Crystal, Symmetry, Method, Result
Sr2Ca6Mn8O21, P1, r2SCAN+U, average QTAIM atomic volume of Sr 15.7 Å³; average QTAIM atomic volume of Ca 11.8 Å³; average QTAIM atomic volume of Mn 8.7 Å³; average QTAIM atomic volume of O 12.9 Å³
Hf3PdCu2Al3, P-62m, DFT-r2SCAN, ΔE_f -0.58 eV per atom
K3VTe2Se2, Fmm2, r2SCAN+rVV10 shifted to the HSE06 gap, calculated optical absorption onset relative to E_g 0.03 eV; lowest photon energy with direct absorption coefficient α_dir ≥ 10 μm⁻¹ 2.01 eV; absorption coefficient at 589 nm from direct transitions 14 per μm; ideal solar conversion efficiency of a 0.5 micron thick PV cell without phonon-assisted absorption 30.3 %
NbW2Mo, Immm, DFT-r2SCAN, hyperbolic window width 0.00 eV; ⟨ε_2^inter⟩ (800–2500 nm) 32
ZrTi2Cu2Zn2, C2/m, DFT-r2SCAN, average volume per atom 15.4 Å³/atom
C14H16CdN10O8, P-1, r2SCAN+rVV10, CBM effective mass 4.20 mₑ
YNiO3, Pnma, r2SCAN+U, principal component of the electric field gradient at the yttrium site -6.07 ×10²¹ V/m²; EFG asymmetry parameter η at the Y site 0.02; principal component of the electric field gradient at the nickel site -0.98 ×10²¹ V/m²; EFG asymmetry parameter η at the Ni site 0.58; modulus of the nickel nuclear quadrupole coupling e²Qq/h 3.84 MHz; maximum nickel nuclear quadrupole resonance (NQR) frequency 2.02 MHz
HfTaC, Pnma, DFT-r2SCAN, principal component of the electric field gradient at the hafnium site 27.5 ×10²¹ V/m²; EFG asymmetry parameter η at the Hf site 0.73; modulus of the hafnium nuclear quadrupole coupling e²Qq/h 2240 MHz; maximum hafnium nuclear quadrupole resonance (NQR) frequency 453 MHz; principal component of the electric field gradient at the tantalum site 5.98 ×10²¹ V/m²; EFG asymmetry parameter η at the Ta site 0.07
LiTlO2, I41/amd, DFT-r2SCAN, ΔE(VB1–VB2) 0.00 eV
Ca3Ag4Al7, C2/m, DFT-r2SCAN, stiffness coefficient c44 49.6 GPa; stiffness coefficient c55 29.4 GPa; stiffness coefficient c66 36.4 GPa; stiffness coefficient c15 3.3 GPa; stiffness coefficient c25 -9.7 GPa; stiffness coefficient c35 5.8 GPa
Sr2TiPd4Sb3, P-4m2, DFT-r2SCAN, Ti atomic magnetic moment μ(Ti) 0.95 μ_B
BaV13O18, P-1, r2SCAN+U, rigidity modulus 87.6 GPa; modulus of elasticity in tension 222 GPa; Poisson's ratio (μ) 0.27; mass per unit volume 5.25 g/cc; hydrostatic bulk modulus 158 GPa; universal anisotropic index 0.41
Sc2Mg2Ag3Zn, P-4m2, DFT-r2SCAN, principal component of the electric field gradient at the scandium site -0.31 ×10²¹ V/m²; EFG asymmetry parameter η at the Sc site 0.84; modulus of the scandium nuclear quadrupole coupling e²Qq/h 1.65 MHz; maximum scandium nuclear quadrupole resonance (NQR) frequency 0.327 MHz; principal component of the electric field gradient at the magnesium site 0.11 ×10²¹ V/m²; EFG asymmetry parameter η at the Mg site 0.95
AgBi, P63/mmc, r2SCAN+rVV10, bare intraband plasma frequency ħω_p 7.57 eV; minimum Drude plasma frequency over polarization directions 7.47 eV; ħω of the lowest plasmon 10.85 eV; localized surface plasmon resonance quality factor −ε_1/ε_2 at 633 nm 1.4; solar absorptance α_s (opaque) 22 %; VLT (10 nm film) 31 %
Y2MgZn3Ga4, P-4m2, DFT-r2SCAN, average QTAIM atomic volume of Y 17.1 Å³; average QTAIM atomic volume of Mg 6.2 Å³; average QTAIM atomic volume of Zn 18.5 Å³; average QTAIM atomic volume of Ga 22.7 Å³
(NH4)2H2P2O6, Pccn, r2SCAN+rVV10 shifted to the HSE06 gap, refractive index n_a at 589 nm 1.55; refractive index for 589 nm light polarised parallel to the b-axis 1.56; refractive index n in the crystallographic c direction at λ = 589 nm 1.56
POF, Pna21, r2SCAN+rVV10, ΔE_f -2.02 eV per atom
MgPd3Au2, Cmmm, DFT-r2SCAN, stiffness coefficient c11 191 GPa; stiffness coefficient c12 108 GPa; stiffness coefficient c13 144 GPa; stiffness coefficient c22 189 GPa; stiffness coefficient c23 138 GPa; stiffness coefficient c33 182 GPa
Y3IrIn3Ge2, P-62m, DFT-r2SCAN, minimum iridium–indium bond distance d_min 2.79 Å; minimum indium–germanium bond distance d_min 2.81 Å; minimum yttrium–iridium bond distance d_min 2.94 Å
LuTa3O9, P21/m, r2SCAN shifted to the HSE06 gap, index of refraction at 589 nm for light polarized 28° from the c-axis 2.15; n(589 nm) at 30° from the a axis 2.20; refractive index for 589 nm light polarised parallel to the b-axis 2.23
PuIBrF, R3m, r2SCAN+rVV10, effective DOS N_v (T = 300 K) 3.3e+20 cm^-3; energy offset ΔE to the next same-spin valence band 0.18 eV; energy offset to the valence-band maximum of the other spin channel 1.02 eV
Gd6MoO12, R-3, DFT-r2SCAN, average spin moment m_s per Gd site including the moments it induces 7 μ_B
Ba2SnSb2, Immm, r2SCAN+rVV10, ΔE_f -0.96 eV per atom
Na8SnP4, Fd-3m, r2SCAN shifted to the HSE06 gap, absorption coefficient at 589 nm from direct transitions 7.4 per μm; ideal solar conversion efficiency of a 0.5 micron thick PV cell without phonon-assisted absorption 31.4 %